Q: What does PBE give for hexagonal VB2?
A: The density of electronic states g(E) within roughly 0.4 eV on either side of the Fermi level is 0.406 states/eV per atom, the intraband plasma frequency ωp (isotropic average) is 5.987 eV, the Drude plasma frequency for light polarized in the basal plane is 5.684 eV, the ωp ∥ c is 6.550 eV, the orientationally averaged ρλ figure of merit is 7.236 10⁻¹⁶ Ω m² and the ab-plane ρ × λ is 7.819 10⁻¹⁶ Ω m².

Q: What does rev-vdW-DF2 give for a neutral S-on-Co antisite in CoSO [P3m1] (27-atom cell) (remark: doubtful)?
A: The density of electronic states g(E) within roughly 0.4 eV on either side of the Fermi level is 0.701 states/eV per atom.

Task: estimate the PBE+D3(BJ) result for the As(Te) defect in a sheet of TlGaSeTe (dopant: As, 11.1%).
Answer: density of electronic states g(E) within roughly 0.4 eV on either side of the Fermi level 0.119 states/eV per atom

Task: estimate the PBE+D3(BJ) result for ordered NbMoS2.5Se1.5 [P3m1] (remark: doubtful).
Answer: density of electronic states g(E) within roughly 0.4 eV on either side of the Fermi level 0.383 states/eV per atom

Q: What does SCAN give for the neutral Hf(i) defect in FeB-type HfSi (32-site supercell)?
A: The density of electronic states g(E) within roughly 0.4 eV on either side of the Fermi level is 0.366 states/eV per atom.

Task: estimate the PBEsol result for CaPt5 [P6/mmm].
Answer: density of electronic states g(E) within roughly 0.4 eV on either side of the Fermi level 0.646 states/eV per atom

Task: estimate the RPBE result for the W(Mo) defect (site 2 of 2) in Mo3Ir [P4_2/mmc] (-1.2% biaxial strain in the (001) plane, 1/24 doping).
Answer: density of electronic states g(E) within roughly 0.4 eV on either side of the Fermi level 1.045 states/eV per atom

Q: What does PBE give for the Pt(Ni) defect in CoNiSi4 [P4/mmm] (on 1 of 4 sublattice sites)?
A: The density of electronic states g(E) within roughly 0.4 eV on either side of the Fermi level is 0.212 states/eV per atom.